Calculated properties

compound, symmetry, case, functional, remark, result, measured
CoFe4, "R-3m, rhombohedral", -, PBE, -, average volume per atom 12 Å³ per atom, -
FeCo2CSn, "P4/mmm, tetragonal", -, PBE, -, a-axis lattice constant 3.843 Å; unit-cell parameter c 3.890 Å; mass density 8.798 g/cc; nearest-neighbor distance averaged over all atoms 2.086 Å; shortest center-to-vertex distance in the Co coordination polyhedron 1.922 Å; maximum first-shell bond length around cobalt 1.922 Å, -
NbWSe3Te, "P3m1, trigonal", "+3% equibiaxial strain in (0001), other strain components zero", LDA, -, "near-Fermi-level density of states (DOS, window half-width ≈ 0.2 eV) 0.525 states/eV per atom", -
EuSi3, "P4/mmm, tetragonal", -, optB88-vdW+U, -, "near-Fermi-level density of states (DOS, window half-width ≈ 0.4 eV) 0.378 states/eV per atom; largest atomic spin magnetic moment 6.596 μ_B", -
Cs4SrNi3F12, R-3m, -, PBE+U, -, average volume per atom 18 Å³ per atom, -
ordered Cd0.25Zn0.75S0.5Se0.5, "P3m1, trigonal", at a pressure of 4 GPa, PBE, -, minimum optical phonon frequency ω_min at the Γ point (imaginary modes negative) 29.80 cm⁻¹, -
ScLuAl2Se6, P21/c, -, PBEsol, -, computed band-gap energy 0.4 eV, -
SnGeS4, -, "sheet, +2% uniaxial strain in its plane, at right angles to a shortest lattice vector", PBEsol, -, computed direct band gap 1.169 eV, -
cubic TiCaO3, "Pm-3m, cubic", ε_biax = +1% in the (001) plane, GW (G0W0 from PBE), -, computed band-gap energy 3.2 eV, "unstrained TiCaO3 (perovskite, Pnma): band gap 3.49 eV (commercial sample)"
h-BN, -, under uniaxial strain of +0.8% in the [11-20] direction, rev-vdW-DF2, -, electron effective mass 0.52 mₑ, -
Ga3PAs2, "Pmm2, orthorhombic", "+3% equibiaxial strain in (100), other strain components zero", PBEsol, doubtful: the gap is so narrow that the bands may be inverted, orientationally averaged effective hole mass (harmonic average) 0.056 mₑ, -
D1a Ni4W, -, -, PBEsol, -, a-axis lattice constant 5.667 Å; unit-cell parameter c 3.510 Å; mass density 12.33 g/cc; nearest-neighbor distance averaged over all atoms 2.503 Å, "a = 5.73, c = 3.553 Å (tetragonal b.c., ordered, X-ray diffraction)"
Al2CdPt, "P-3m1, trigonal", -, PET-OMAD-S (machine-learned potential), -, bulk elastic modulus 58 GPa, -
TiC3O8, "C2/m, monoclinic", -, PBEsol, doubtful: it includes the strain energy of another functional's geometry, formation enthalpy -0.3 eV atom⁻¹, -
Al2Ga2N3P, "P3m1, trigonal", -, PET-OMat-S (machine-learned potential), -, bulk elastic modulus 137 GPa, -
MnCl2, "C2/m, monoclinic", shear strain of +1.5% between the [010] and [100] directions, LDA, -, largest atomic spin magnetic moment 4.259 μ_B; E_strained − E_unstrained 0.316 meV atom⁻¹; shearing stress 0.329 GPa, -
ordered Hf0.25Zr0.75N, "Pm-3m, cubic", -, LDA, -, bulk elastic modulus 288 GPa, -
B2NP, R3m, +1% biaxial strain in the (0001) plane, PBE, -, computed band-gap energy 0.5 eV, -
CoCuSnBi, P3m1, -, PBE, -, "near-Fermi-level density of states (DOS, window half-width ≈ 0.2 eV) 0.678 states/eV per atom", -
NiPdGe2, "Pmn21, orthorhombic", -, PBEsol, -, computed band-gap energy 0.0 eV, -
Al5CuMoTa, "P4/mmm, tetragonal", -, LDA, -, "near-Fermi-level density of states (DOS, window half-width ≈ 0.2 eV) 0.429 states/eV per atom", -
Ni2Fe, "I4/mmm, tetragonal", -, r2SCAN, -, minimum optical phonon frequency ω_min at the Γ point (imaginary modes negative) 183.4 cm⁻¹, -
V2ZrNbSi4, "Pmm2, orthorhombic", at a pressure of 4 GPa, WC, -, "near-Fermi-level density of states (DOS, window half-width ≈ 0.2 eV) 0.688 states/eV per atom", -
Si2CGe, Cm, -3.6% biaxial strain in the (010) plane, GFN1-xTB (tight binding), -, "near-Fermi-level density of states (DOS, window half-width ≈ 0.2 eV) 0.040 states/eV per atom; E_strained − E_unstrained 36.64 meV atom⁻¹; mean in-plane normal stress in the tension-positive convention -10.31 GPa", -
rocksalt NaF, "Fm-3m, cubic", -, PBEsol, -, bulk elastic modulus 49 GPa, bulk modulus 48.5 GPa
ordered GaTe0.5S0.5, "P4/mmm, tetragonal", -, PBE, -, "near-Fermi-level density of states (DOS, window half-width ≈ 0.2 eV) 0.320 states/eV per atom; average band velocity magnitude at E_F 9.348 10⁵ m/s", -
CuFeSbAs, "P3m1, trigonal", -, PBEsol, -, average volume per atom 16 Å³ per atom, -
AlN, -, "isolated sheet, +1.6% in-plane biaxial strain", PET-OMat-S (machine-learned potential), without LO-TO splitting, maximum zone-center phonon frequency (no LO-TO splitting) 799 cm⁻¹, -
AlFeLa2O6, "R-3, rhombohedral", -, SevenNet-0 (machine-learned potential), -, G_VRH 77.47 GPa; Hill-averaged Young's modulus 200.0 GPa; C11 272.9 GPa; C12 122.0 GPa; C13 93.37 GPa; C33 274.1 GPa, -
W3MoS4Se4, P3m1, -, PBE+D3(BJ), -, average volume per atom 19 Å³ per atom, -
AlAu5, "R32, rhombohedral", -, PBEsol, -, formation enthalpy -0.2 eV atom⁻¹, -
HfSiO4, "R-3m, rhombohedral", ε_biax = +0.75% in the (0001) plane, PBE, -, electron effective mass 0.65 mₑ, -